Relaxed structures from a DFT study of these cases:
- the reaction Zr(tfac)2* + F* + Htfac(g) → Zr(tfac)3* + HF(g) (tfac = trifluoroacetylacetonate) at a top Zr atom (originally bonded to 6 F) on β-ZrF4(100)
- the reaction Zr(tfac)3* + F* → Zr vacancy + ZrF(tfac)3(g) (tfac = trifluoroacetylacetonate) at a top Zr atom (originally bonded to 6 F) on β-ZrF4(100)
- the reaction Zr* + 4 F* → Zr vacancy + ZrF4(g) at a top Zr atom (originally bonded to 6 F) on β-ZrF4(100)
- the reaction Zr* + 4 F* + 3 Htfac(g) → Zr vacancy + ZrF(tfac)3(g) + 3 HF(g) (tfac = trifluoroacetylacetonate) at a top Zr atom (originally bonded to 6 F) on β-ZrF4(100)
- the etch reaction ZrF4(s) + 3 Htfac(g) → ZrF(tfac)3(g) + 3 HF(g) (tfac = trifluoroacetylacetonate) of bulk ZrF4 (C2/c)
- a top Zr atom (originally bonded to 6 F) carrying 2 tfac (the surface has 2 F fewer; tfac = trifluoroacetylacetonate) on β-ZrF4(100)
- a top Zr atom (originally bonded to 6 F) carrying 3 tfac (the surface has 3 F fewer; tfac = trifluoroacetylacetonate) on β-ZrF4(100)

They can include metastable forms and reference structures, such as a clean host or a free molecule. Learned potentials proposed many of the starting structures, and made any amorphous part.

A slab (C15F134H12O6Zr32), relaxed in r2SCAN+rVV10 with the first 54 atoms held:
199
Lattice="12.5928 0 0 3.1541 12.1914 0 0 0 32.5" pbc="T T F"
F 8.293 0.229 6.013
F 3.203 1.425 6
F 3.574 6.325 6.014
F 11.076 7.521 6
F 10.513 4.226 6.604
F 6.764 6.041 6.618
F 5.794 10.322 6.604
F 14.638 12.137 6.618
F 1.495 4.386 6.896
F 9.369 10.482 6.896
F 5.878 0.895 7.079
F 13.751 6.991 7.079
F 4.005 3.724 7.285
F 11.879 9.819 7.285
Zr 4.113 1.719 7.613
Zr 2.83 5.574 7.57
Zr 11.987 7.815 7.613
Zr 10.704 11.67 7.57
F 10.845 2.102 8.087
F 6.126 8.197 8.088
F 8.74 5.354 8.188
F 4.021 11.45 8.188
F 11.486 5.972 8.32
F 6.767 12.068 8.32
F 4.787 5.819 8.4
F 12.66 11.915 8.4
Zr 11.532 0.152 8.48
Zr 10.416 4.125 8.471
Zr 6.812 6.248 8.48
Zr 5.697 10.221 8.471
F 7.436 0.999 9.049
F 2.662 2.151 9
F 2.717 7.094 9.049
F 10.536 8.247 9.001
F 0.376 1.393 9.327
F 5.309 2.244 9.284
F 8.855 3.015 9.265
F 12.305 3.808 9.312
F 6.688 4.335 9.289
F 8.249 7.488 9.327
F 13.182 8.34 9.285
F 4.135 9.111 9.265
F 7.586 9.904 9.312
F 14.561 10.431 9.289
F 2.225 4.56 9.396
F 10.1 10.656 9.396
F 10.72 0.757 10.428
Zr 7.088 2.545 10.386
Zr 1.327 2.974 10.4
F 10.132 5.055 10.414
F 6.001 6.853 10.428
Zr 2.369 8.641 10.386
Zr 9.201 9.069 10.4
F 5.413 11.15 10.414
F 6.216 0.959 11.447
F 1.841 1.192 11.453
F 8.641 1.637 11.499
F 3.085 3.347 11.497
F 5.614 3.487 11.536
F 8.031 4.043 11.471
F 13.391 4.657 11.53
F 14.066 7.066 11.457
F 9.718 7.292 11.454
F 3.915 7.727 11.489
F 10.987 9.439 11.46
F 3.312 10.136 11.473
F 8.681 10.739 11.543
F 12.295 2.453 11.568
F 7.57 8.55 11.568
F 13.491 9.575 11.55
F 12.22 0.087 12.348
Zr 9.386 5.389 12.339
F 7.494 6.182 12.348
Zr 4.669 11.486 12.343
Zr 10.611 1.463 12.372
F 10.306 3.482 12.355
Zr 5.881 7.558 12.368
F 5.581 9.581 12.369
F 5.095 5.689 12.768
F 11.389 5.681 12.804
F 6.673 11.786 12.773
F 12.973 11.785 12.787
F 4.611 1.787 13.134
F 2.699 5.189 13.131
Zr 12.161 9.905 13.146
F 10.581 11.299 13.1
Zr 4.301 3.812 13.166
Zr 13.41 5.98 13.166
F 12.463 7.881 13.21
Zr 8.689 12.093 13.161
F 10.456 8.958 13.943
F 1.502 0.633 13.984
F 6.902 1.248 14.026
F 9.315 1.819 14.002
F 6.237 3.631 14.03
F 13.112 4.029 14.002
F 8.693 4.311 14.024
F 9.35 6.732 13.971
F 2.176 7.38 13.978
F 4.581 7.915 13.99
F 8.355 10.199 14.042
F 3.944 10.42 14.035
F 11.818 1.831 14.072
F 2.675 2.823 14.059
F 7.091 7.938 14.065
F 14.08 9.768 14.052
F 4.85 0.249 15.115
Zr 7.831 2.761 15.139
F 4.165 4.582 15.095
F 12.81 6.246 15.139
Zr 8.835 8.408 15.116
Zr 3.081 8.862 15.131
F 11.967 10.624 15.119
Zr 0.973 2.29 15.153
F 10.614 7.586 16.069
F 8.254 0.878 16.207
F 2.625 1.46 16.245
F 3.452 7.022 16.193
F 13.904 8.376 16.242
F 0.222 0.71 16.342
F 6.118 2.274 16.281
F 9.52 3.053 16.329
F 12.137 3.152 16.32
F 1.876 3.904 16.257
F 7.423 4.396 16.296
F 4.777 9.139 16.284
F 7.349 9.266 16.274
F 9.729 9.953 16.279
F 8.235 6.898 16.379
F 15.249 10.446 16.392
Zr 4.529 1.186 17.028
Zr 3.349 5.132 17.029
Zr 12.384 7.234 17.023
Zr 11.203 11.192 17.02
F 11.479 5.4 17.215
F 5.336 5.52 17.202
F 13.223 11.476 17.239
F 6.813 11.536 17.259
F 4.054 3.192 17.361
F 9.382 12.169 17.39
F 14.084 6.095 17.464
F 11.885 9.266 17.473
F 10.945 1.499 17.802
Zr 10.797 3.549 17.945
F 6.242 7.622 17.913
Zr 6.069 9.676 17.902
F 4.512 11.101 17.943
Zr 7.312 5.769 17.993
Zr 15.13 11.854 18.026
F 9.234 4.894 18.056
F 4.487 1.24 18.933
F 3.372 5.212 18.935
F 12.218 7.219 18.926
O 12.588 3.672 19.014
F 7.637 9.746 18.985
O 11.222 11.378 19.018
O 0.574 0.974 19.134
F 6.76 4.286 19.055
O 14.99 10.024 19.081
F 8.138 6.761 19.397
O 4.914 9.099 19.531
F 10.065 3.066 19.653
O 10.689 0.031 19.821
C 13.482 3.763 19.91
H 12.57 9.673 19.86
C 1.425 1.37 19.982
H 13.661 5.875 19.957
H 8.785 11.951 20.006
C 14.661 9.304 20.075
F 6.059 11.673 20.121
C 10.884 11.812 20.186
C 1.711 2.681 20.294
C 4.335 8.415 20.42
F 5.534 6.386 20.47
C 13.276 9.355 20.619
H 9.356 10.405 20.568
C 13.588 5.046 20.658
C 2.991 8.456 20.721
C 9.522 11.481 20.661
C 2.058 0.25 20.83
C 9.99 0.485 20.751
C 8.617 0.333 20.978
H 2.472 2.874 21.033
H 12.982 8.389 21.024
H 12.656 5.181 21.217
C 5.25 7.47 21.213
H 1.842 5.049 21.339
F 4.234 11.633 21.28
H 13.264 10.078 21.44
F 11.84 1.787 21.536
H 2.63 7.84 21.53
F 6.39 8.079 21.528
H 9.358 11.805 21.685
F 2.732 0.712 21.883
H 8.232 0.733 21.903
C 10.755 1.121 21.931
F 4.676 7.036 22.346
F 11.169 0.123 22.747
F 10.007 1.952 22.659

A slab (C15F134H12O6Zr32), relaxed in r2SCAN+rVV10 with the first 54 atoms held:
199
Lattice="12.5928 0 0 3.1541 12.1914 0 0 0 32.5" pbc="T T F"
F 8.293 0.229 6.013
F 3.203 1.425 6
F 3.574 6.325 6.014
F 11.076 7.521 6
F 10.513 4.226 6.604
F 6.764 6.041 6.618
F 5.794 10.322 6.604
F 14.638 12.137 6.618
F 1.495 4.386 6.896
F 9.369 10.482 6.896
F 5.878 0.895 7.079
F 13.751 6.991 7.079
F 4.005 3.724 7.285
F 11.879 9.819 7.285
Zr 4.113 1.719 7.613
Zr 2.83 5.574 7.57
Zr 11.987 7.815 7.613
Zr 10.704 11.67 7.57
F 10.845 2.102 8.087
F 6.126 8.197 8.088
F 8.74 5.354 8.188
F 4.021 11.45 8.188
F 11.486 5.972 8.32
F 6.767 12.068 8.32
F 4.787 5.819 8.4
F 12.66 11.915 8.4
Zr 11.532 0.152 8.48
Zr 10.416 4.125 8.471
Zr 6.812 6.248 8.48
Zr 5.697 10.221 8.471
F 7.436 0.999 9.049
F 2.662 2.151 9
F 2.717 7.094 9.049
F 10.536 8.247 9.001
F 0.376 1.393 9.327
F 5.309 2.244 9.284
F 8.855 3.015 9.265
F 12.305 3.808 9.312
F 6.688 4.335 9.289
F 8.249 7.488 9.327
F 13.182 8.34 9.285
F 4.135 9.111 9.265
F 7.586 9.904 9.312
F 14.561 10.431 9.289
F 2.225 4.56 9.396
F 10.1 10.656 9.396
F 10.72 0.757 10.428
Zr 7.088 2.545 10.386
Zr 1.327 2.974 10.4
F 10.132 5.055 10.414
F 6.001 6.853 10.428
Zr 2.369 8.641 10.386
Zr 9.201 9.069 10.4
F 5.413 11.15 10.414
F 6.226 0.956 11.444
F 9.714 7.29 11.436
F 1.829 1.19 11.459
F 8.646 1.642 11.499
F 3.09 3.328 11.492
F 5.62 3.486 11.543
F 8.029 4.046 11.472
F 13.391 4.653 11.532
F 14.085 7.072 11.481
F 3.918 7.731 11.485
F 10.98 9.437 11.475
F 13.486 9.584 11.541
F 3.307 10.14 11.474
F 8.682 10.744 11.539
F 12.285 2.459 11.564
F 7.562 8.555 11.556
Zr 9.385 5.392 12.336
F 12.22 0.092 12.358
Zr 10.615 1.466 12.371
F 10.299 3.487 12.377
F 7.494 6.19 12.359
Zr 5.876 7.559 12.366
F 5.57 9.583 12.376
Zr 4.667 11.484 12.351
F 5.099 5.686 12.764
F 11.395 5.682 12.772
F 6.673 11.787 12.768
F 12.98 11.786 12.787
F 4.617 1.788 13.122
F 2.699 5.18 13.087
F 10.582 11.292 13.111
Zr 4.296 3.813 13.164
Zr 13.403 5.97 13.181
F 12.488 7.882 13.201
Zr 12.174 9.907 13.15
Zr 8.691 12.095 13.154
F 9.382 6.759 13.926
F 1.502 0.631 13.998
F 6.907 1.245 14.029
F 9.317 1.814 13.999
F 13.131 4.035 14.024
F 8.67 4.328 14.041
F 4.55 7.903 13.987
F 7.076 7.992 14.036
F 10.502 8.953 13.976
F 14.11 9.734 14.039
F 8.357 10.191 14.026
F 3.936 10.422 14.049
F 11.823 1.842 14.08
F 2.688 2.816 14.08
F 6.222 3.631 14.064
F 2.161 7.297 14.089
F 4.826 0.249 15.096
Zr 7.846 2.75 15.14
F 4.137 4.641 15.074
F 12.67 6.242 15.133
Zr 8.838 8.417 15.096
F 12.021 10.652 15.113
Zr 0.971 2.277 15.182
Zr 3.083 8.856 15.157
F 8.072 6.795 16.119
F 8.279 0.897 16.221
F 10.493 7.57 16.153
F 13.853 8.365 16.231
F 4.844 9.183 16.235
F 9.75 10.001 16.206
F 2.613 1.449 16.27
F 6.115 2.25 16.268
F 9.561 3.078 16.295
F 12.149 3.175 16.341
F 1.907 3.879 16.267
F 3.485 7.092 16.296
F 0.2 0.698 16.373
F 7.417 4.316 16.395
F 7.426 9.216 16.357
F 15.263 10.383 16.471
Zr 4.526 1.18 17.016
Zr 3.368 5.148 17.021
Zr 12.339 7.227 17.023
Zr 11.212 11.199 17.018
F 5.374 5.509 17.147
F 6.801 11.526 17.232
F 11.336 5.427 17.3
F 13.243 11.431 17.27
F 4.078 3.203 17.362
F 14.056 6.053 17.378
F 9.362 12.156 17.35
F 11.827 9.257 17.462
F 10.92 1.474 17.804
Zr 7.381 5.844 17.902
Zr 6.068 9.689 17.903
Zr 10.809 3.513 17.977
F 6.223 7.618 17.982
F 4.5 11.106 17.982
Zr 15.118 11.826 18.1
F 9.092 4.645 18.221
F 8.583 7.072 18.763
F 4.491 1.227 18.921
O 12.655 3.679 18.947
F 3.419 5.292 18.925
F 12.341 7.228 18.924
O 11.232 11.55 18.979
O 0.573 0.991 19.137
F 7.578 9.801 19.064
O 14.932 10.013 19.226
F 6.649 5.003 19.458
O 4.882 9.143 19.496
F 10.244 3.036 19.751
O 10.722 0.082 19.883
C 13.499 3.773 19.89
H 13.769 5.874 19.943
C 1.404 1.381 20.008
H 8.795 11.917 20.008
C 14.788 9.219 20.209
F 12.43 9.595 20.163
F 6.044 11.704 20.206
C 10.907 11.899 20.177
C 1.706 2.689 20.312
C 4.488 8.363 20.408
C 13.575 5.057 20.635
H 5.375 6.467 20.608
H 9.474 10.408 20.556
C 9.565 11.493 20.653
C 10.007 0.551 20.794
C 3.133 8.378 20.777
C 1.999 0.26 20.88
H 6.476 7.809 20.936
C 13.433 9.225 20.944
C 8.63 0.401 20.994
H 2.434 2.876 21.085
H 12.595 5.253 21.079
C 5.455 7.456 21.074
F 4.165 11.626 21.274
H 1.744 5.034 21.409
F 13.135 8.033 21.481
F 11.893 1.788 21.608
H 2.814 7.738 21.585
H 9.391 11.792 21.684
H 8.238 0.766 21.931
F 2.612 0.72 21.972
C 10.728 1.25 21.974
F 13.508 10.102 21.97
H 5.222 7.336 22.132
F 9.983 2.214 22.522
F 10.992 0.348 22.939

A slab (C15F134H12O6Zr32), relaxed in r2SCAN+rVV10 with the first 54 atoms held:
199
Lattice="12.5928 0 0 3.1541 12.1914 0 0 0 32.5" pbc="T T F"
F 8.293 0.229 6.013
F 3.203 1.425 6
F 3.574 6.325 6.014
F 11.076 7.521 6
F 10.513 4.226 6.604
F 6.764 6.041 6.618
F 5.794 10.322 6.604
F 14.638 12.137 6.618
F 1.495 4.386 6.896
F 9.369 10.482 6.896
F 5.878 0.895 7.079
F 13.751 6.991 7.079
F 4.005 3.724 7.285
F 11.879 9.819 7.285
Zr 4.113 1.719 7.613
Zr 2.83 5.574 7.57
Zr 11.987 7.815 7.613
Zr 10.704 11.67 7.57
F 10.845 2.102 8.087
F 6.126 8.197 8.088
F 8.74 5.354 8.188
F 4.021 11.45 8.188
F 11.486 5.972 8.32
F 6.767 12.068 8.32
F 4.787 5.819 8.4
F 12.66 11.915 8.4
Zr 11.532 0.152 8.48
Zr 10.416 4.125 8.471
Zr 6.812 6.248 8.48
Zr 5.697 10.221 8.471
F 7.436 0.999 9.049
F 2.662 2.151 9
F 2.717 7.094 9.049
F 10.536 8.247 9.001
F 0.376 1.393 9.327
F 5.309 2.244 9.284
F 8.855 3.015 9.265
F 12.305 3.808 9.312
F 6.688 4.335 9.289
F 8.249 7.488 9.327
F 13.182 8.34 9.285
F 4.135 9.111 9.265
F 7.586 9.904 9.312
F 14.561 10.431 9.289
F 2.225 4.56 9.396
F 10.1 10.656 9.396
F 10.72 0.757 10.428
Zr 7.088 2.545 10.386
Zr 1.327 2.974 10.4
F 10.132 5.055 10.414
F 6.001 6.853 10.428
Zr 2.369 8.641 10.386
Zr 9.201 9.069 10.4
F 5.413 11.15 10.414
F 6.22 0.953 11.437
F 9.711 7.288 11.434
F 1.831 1.192 11.457
F 8.642 1.641 11.502
F 3.092 3.338 11.492
F 5.623 3.483 11.546
F 8.028 4.049 11.471
F 13.394 4.651 11.534
F 14.082 7.066 11.468
F 3.916 7.733 11.491
F 10.981 9.434 11.472
F 13.49 9.582 11.547
F 3.307 10.144 11.469
F 8.679 10.739 11.541
F 12.283 2.46 11.565
F 7.561 8.552 11.554
Zr 9.383 5.392 12.338
F 12.218 0.094 12.362
Zr 10.611 1.466 12.374
F 10.294 3.486 12.378
F 7.489 6.189 12.368
Zr 5.876 7.56 12.366
F 5.571 9.582 12.37
Zr 4.667 11.484 12.351
F 5.092 5.687 12.762
F 11.394 5.678 12.77
F 6.675 11.787 12.773
F 12.979 11.786 12.79
F 4.621 1.789 13.128
F 2.695 5.18 13.114
F 10.583 11.292 13.096
Zr 8.697 12.095 13.148
Zr 4.3 3.813 13.169
Zr 13.402 5.975 13.171
F 12.476 7.88 13.186
Zr 12.17 9.906 13.15
F 9.386 6.765 13.92
F 1.5 0.632 13.989
F 6.918 1.248 14.02
F 9.317 1.818 14.009
F 13.11 4.037 14.026
F 2.162 7.327 14.047
F 4.563 7.901 13.998
F 7.078 8.007 14.034
F 10.499 8.96 13.983
F 8.358 10.195 14.042
F 3.934 10.408 14.038
F 11.816 1.855 14.08
F 2.675 2.817 14.055
F 6.233 3.634 14.065
F 8.669 4.334 14.05
F 14.09 9.74 14.058
F 4.859 0.254 15.09
F 4.156 4.602 15.087
F 12.702 6.251 15.119
Zr 8.832 8.407 15.104
F 11.995 10.664 15.114
Zr 0.97 2.293 15.163
Zr 7.841 2.757 15.152
Zr 3.08 8.844 15.155
F 8.051 6.763 16.085
F 10.492 7.578 16.146
F 8.268 0.894 16.238
F 2.604 1.46 16.246
F 1.916 3.899 16.246
F 9.741 10.014 16.219
F 0.193 0.674 16.304
F 6.106 2.225 16.266
F 9.561 3.094 16.295
F 3.467 7.062 16.268
F 13.861 8.359 16.25
F 4.823 9.177 16.274
F 12.195 3.129 16.414
F 7.409 4.293 16.446
F 7.444 9.161 16.415
F 2.696 10.413 16.422
Zr 4.507 1.146 16.998
Zr 3.374 5.133 17.039
Zr 12.329 7.192 17.027
Zr 11.21 11.191 17.015
F 6.777 11.478 17.054
F 11.326 5.381 17.178
F 5.375 5.534 17.15
F 13.242 11.418 17.228
F 4.087 3.166 17.371
F 14.051 6.062 17.423
F 9.372 12.161 17.428
F 11.837 9.253 17.471
F 10.872 1.458 17.756
Zr 7.38 5.872 17.921
Zr 6.064 9.705 17.925
Zr 10.791 3.509 17.999
F 6.192 7.649 18.046
F 4.553 11.182 18.015
Zr 15.135 11.856 18.007
F 9.118 4.691 18.252
F 8.598 7.155 18.675
F 4.304 1.078 18.899
F 3.428 5.205 18.929
F 12.118 7.156 18.906
O 0.524 1.199 18.969
O 11.314 11.473 19.016
O 12.538 3.905 19.071
O 15.047 9.994 19.051
F 7.543 10.061 19.08
F 6.677 5.023 19.469
O 4.989 9.263 19.634
F 10.176 2.915 19.719
H 12.637 9.665 19.791
O 13.982 12.174 19.845
C 1.305 1.421 19.942
C 13.354 3.811 20.043
H 8.91 12.096 20.018
C 14.724 9.318 20.08
C 11.002 11.844 20.207
H 5.956 12.13 20.167
C 1.544 2.735 20.395
F 14.007 6.079 20.423
C 13.311 9.272 20.543
H 9.4 10.512 20.54
C 4.436 8.642 20.587
C 1.904 0.276 20.691
H 4.356 11.635 20.733
C 9.619 11.576 20.665
C 10.155 0.318 20.847
H 13.029 8.252 20.796
C 3.086 8.607 20.841
C 13.372 5.039 20.973
F 6.499 7.542 20.97
C 8.78 0.232 21.062
H 2.209 2.858 21.235
F 12.115 5.41 21.241
H 13.23 9.865 21.458
C 5.402 7.978 21.58
H 2.192 0.568 21.699
H 2.734 8.029 21.681
H 9.468 11.873 21.699
F 11.864 1.696 21.774
H 8.421 0.547 22.028
C 11.002 0.722 22.071
F 1.386 4.782 22.143
F 4.837 6.961 22.236
F 5.778 8.9 22.495
F 14.88 11.836 22.456
F 10.282 1.119 23.121

A slab (C15F134H12O6Zr32), relaxed in r2SCAN+rVV10 with the first 54 atoms held:
199
Lattice="12.5928 0 0 3.1541 12.1914 0 0 0 32.5" pbc="T T F"
F 8.293 0.229 6.013
F 3.203 1.425 6
F 3.574 6.325 6.014
F 11.076 7.521 6
F 10.513 4.226 6.604
F 6.764 6.041 6.618
F 5.794 10.322 6.604
F 14.638 12.137 6.618
F 1.495 4.386 6.896
F 9.369 10.482 6.896
F 5.878 0.895 7.079
F 13.751 6.991 7.079
F 4.005 3.724 7.285
F 11.879 9.819 7.285
Zr 4.113 1.719 7.613
Zr 2.83 5.574 7.57
Zr 11.987 7.815 7.613
Zr 10.704 11.67 7.57
F 10.845 2.102 8.087
F 6.126 8.197 8.088
F 8.74 5.354 8.188
F 4.021 11.45 8.188
F 11.486 5.972 8.32
F 6.767 12.068 8.32
F 4.787 5.819 8.4
F 12.66 11.915 8.4
Zr 11.532 0.152 8.48
Zr 10.416 4.125 8.471
Zr 6.812 6.248 8.48
Zr 5.697 10.221 8.471
F 7.436 0.999 9.049
F 2.662 2.151 9
F 2.717 7.094 9.049
F 10.536 8.247 9.001
F 0.376 1.393 9.327
F 5.309 2.244 9.284
F 8.855 3.015 9.265
F 12.305 3.808 9.312
F 6.688 4.335 9.289
F 8.249 7.488 9.327
F 13.182 8.34 9.285
F 4.135 9.111 9.265
F 7.586 9.904 9.312
F 14.561 10.431 9.289
F 2.225 4.56 9.396
F 10.1 10.656 9.396
F 10.72 0.757 10.428
Zr 7.088 2.545 10.386
Zr 1.327 2.974 10.4
F 10.132 5.055 10.414
F 6.001 6.853 10.428
Zr 2.369 8.641 10.386
Zr 9.201 9.069 10.4
F 5.413 11.15 10.414
F 6.231 0.95 11.446
F 9.716 7.293 11.436
F 1.823 1.189 11.461
F 8.648 1.652 11.494
F 3.093 3.32 11.489
F 5.618 3.479 11.542
F 8.025 4.062 11.459
F 14.101 7.069 11.491
F 3.925 7.741 11.478
F 10.974 9.44 11.48
F 13.484 9.585 11.533
F 3.302 10.154 11.468
F 8.678 10.742 11.541
F 12.28 2.462 11.558
F 13.397 4.641 11.552
F 7.563 8.557 11.562
Zr 9.386 5.4 12.331
Zr 4.665 11.482 12.349
F 12.218 0.103 12.387
Zr 10.62 1.47 12.37
F 10.293 3.491 12.383
F 7.496 6.205 12.374
Zr 5.874 7.561 12.376
F 5.569 9.585 12.376
F 5.101 5.681 12.751
F 11.396 5.68 12.767
F 6.671 11.781 12.774
F 12.975 11.785 12.761
F 4.623 1.78 13.123
F 2.705 5.179 13.087
Zr 12.182 9.908 13.148
F 10.576 11.277 13.126
Zr 4.289 3.809 13.157
Zr 13.403 5.97 13.2
F 12.495 7.885 13.176
Zr 8.686 12.084 13.154
F 9.392 6.768 13.937
F 1.516 0.632 14
F 6.911 1.233 14.011
F 9.306 1.793 13.973
F 6.218 3.629 14.048
F 8.628 4.341 14.003
F 4.527 7.9 13.97
F 10.527 8.95 14.002
F 14.122 9.728 14.026
F 8.355 10.176 14.038
F 3.931 10.435 14.04
F 11.829 1.897 14.087
F 2.706 2.808 14.091
F 13.154 4.064 14.089
F 2.144 7.273 14.138
F 7.071 8.009 14.065
F 4.842 0.231 15.104
Zr 7.83 2.744 15.091
F 4.17 4.666 15.07
F 12.592 6.282 15.125
Zr 8.853 8.421 15.113
F 12.07 10.684 15.109
Zr 0.989 2.237 15.21
Zr 3.079 8.883 15.179
F 9.61 3.183 16.09
F 8.056 6.775 16.11
F 4.937 9.202 16.131
F 8.312 0.961 16.235
F 6.109 2.246 16.228
F 10.475 7.614 16.2
F 13.837 8.385 16.223
F 9.81 10.063 16.18
F 2.652 1.406 16.286
F 1.987 3.828 16.286
F 3.503 7.14 16.321
F 12.756 0.779 16.359
F 7.431 4.294 16.409
F 12.241 3.247 16.46
F 7.534 9.204 16.492
F 2.747 10.351 16.53
Zr 4.551 1.159 17.031
Zr 3.409 5.171 17.003
Zr 12.349 7.244 17.029
Zr 11.293 11.228 17.017
F 5.422 5.629 17.141
F 11.237 5.457 17.254
F 14.055 6.015 17.273
F 6.872 11.468 17.259
F 13.3 11.512 17.275
F 6.265 0.004 17.369
F 4.154 3.223 17.381
F 11.852 9.271 17.486
Zr 10.759 3.538 17.829
Zr 7.448 5.77 17.907
Zr 6.003 9.653 17.876
F 10.728 1.581 17.968
F 4.544 11.162 18.037
F 6.556 7.642 18.173
F 8.934 4.171 18.411
Zr 15.133 11.715 18.402
F 8.945 6.735 18.628
H 1.588 3.46 18.743
F 4.446 1.184 18.937
O 0.456 1.285 18.934
F 3.459 5.383 18.892
F 12.414 7.134 18.914
O 4.395 8.787 18.902
O 14.407 9.813 19.033
O 11.224 11.515 19.001
F 11.573 3.837 19.514
F 6.643 5.041 19.477
F 6.922 10.007 19.511
C 1.856 3.024 19.702
C 1.326 1.639 19.799
H 2.935 3.039 19.847
O 10.541 0.098 19.911
C 4.109 8.168 19.974
C 14.387 8.988 20.009
H 8.723 11.795 19.964
C 10.829 11.785 20.193
F 12.035 9.367 20.295
O 3.452 11.203 20.34
H 5.253 6.459 20.405
C 2.784 8.138 20.438
H 9.41 10.24 20.374
H 1.399 3.639 20.482
C 9.481 11.31 20.583
H 6.125 7.975 20.659
C 1.749 0.815 20.847
C 5.16 7.486 20.772
C 9.861 0.468 20.894
C 13.154 9.027 20.931
C 8.495 0.276 21.088
C 4.309 11.783 21.066
H 2.573 7.521 21.297
H 2.476 1.192 21.549
F 11.496 2.046 21.549
F 12.939 7.87 21.561
H 9.267 11.495 21.632
H 4.879 7.443 21.823
F 13.375 9.962 21.887
H 8.075 0.565 22.038
C 10.651 1.135 22.04
F 5.819 10.275 22.093
C 4.711 11.004 22.33
F 11.375 0.217 22.702
F 3.75 10.165 22.718
F 9.856 1.743 22.927
F 4.985 11.827 23.351
